DFT results

compound	space group	theory	result
HfSnBr6	P-31c	r2SCAN+rVV10	average Bader volume per Hf atom 12.6 Å^3; average Bader volume per Sn atom 22.9 Å^3; average Bader volume per Br atom 38.0 Å^3
CaPtSn	Pnma	r²SCAN	average Bader volume per Ca atom 13.8 Å^3; average Bader volume per Pt atom 29.9 Å^3; average Bader volume per Sn atom 23.5 Å^3
Sr3Ca7Pt4	C2/m	r²SCAN	average Bader volume per Sr atom 24.2 Å^3; average Bader volume per Ca atom 20.5 Å^3; average Bader volume per Pt atom 51.5 Å^3
UNpO4	R-3m, #166	r2SCAN+U	average Bader volume per U atom 16.0 Å^3; average Bader volume per Np atom 15.7 Å^3; average Bader volume per O atom 12.4 Å^3
ScZr2Ag	P4mm, #99	r²SCAN	average Bader volume per Sc atom 14.0 Å^3; average Bader volume per Zr atom 23.7 Å^3; average Bader volume per Ag atom 25.9 Å^3
KNaZrF6	P-31c, #163	r²SCAN	average Bader volume per K atom 21.0 Å^3; average Bader volume per Na atom 8.2 Å^3; average Bader volume per Zr atom 9.9 Å^3; average Bader volume per F atom 18.6 Å^3
LiLa2FeO6	R-3, #148	r2SCAN+U	average Bader volume per Li atom 2.7 Å^3; average Bader volume per La atom 17.1 Å^3; average Bader volume per Fe atom 6.0 Å^3; average Bader volume per O atom 11.7 Å^3
La3FeWO6S3	P6_3/m, #176	r²SCAN	average Bader volume per La atom 18.1 Å^3; average Bader volume per Fe atom 9.1 Å^3; average Bader volume per W atom 9.2 Å^3; average Bader volume per O atom 12.4 Å^3; average Bader volume per S atom 22.8 Å^3
SrAgP2O7	P2_1/c, #14	r²SCAN	average Bader volume per Ag atom 15.8 Å^3; average Bader volume per Sr atom 17.1 Å^3; average Bader volume per P atom 2.8 Å^3; average Bader volume per O atom 15.3 Å^3
Zr2Cr4Ge3C3	C2/c	r²SCAN	average Bader volume per Zr atom 12.8 Å^3; average Bader volume per Cr atom 9.6 Å^3; average Bader volume per Ge atom 19.0 Å^3; average Bader volume per C atom 11.3 Å^3
TiGeSi	Fdd2, #43	r²SCAN	average Bader volume per Ti atom 10.2 Å^3; average Bader volume per Ge atom 17.5 Å^3; average Bader volume per Si atom 17.0 Å^3
YGaS3	Ama2	r2SCAN+rVV10	average Bader volume per Y atom 14.3 Å^3; average Bader volume per Ga atom 12.9 Å^3; average Bader volume per S atom 31.9 Å^3
Ni2RhGa	I-4m2, #119	r²SCAN	average Bader volume per Ni atom 11.0 Å^3; average Bader volume per Rh atom 15.5 Å^3; average Bader volume per Ga atom 11.0 Å^3
Fe2Co3Ga	P-3m1, #164	r²SCAN	average Bader volume per Fe atom 10.7 Å^3; average Bader volume per Co atom 11.8 Å^3; average Bader volume per Ga atom 11.7 Å^3
C8H9CuF8N4Sb	P4/nmm, #129	r2SCAN+rVV10	average Bader volume per Cu atom 9.3 Å^3; average Bader volume per Sb atom 8.2 Å^3; average Bader volume per C atom 9.5 Å^3; average Bader volume per N atom 13.0 Å^3; average Bader volume per H atom 4.3 Å^3; average Bader volume per F atom 16.0 Å^3
C7H5Cl3O	P21/c	r2SCAN+rVV10	average Bader volume per C atom 9.4 Å^3; average Bader volume per H atom 6.1 Å^3; average Bader volume per O atom 12.8 Å^3; average Bader volume per Cl atom 29.2 Å^3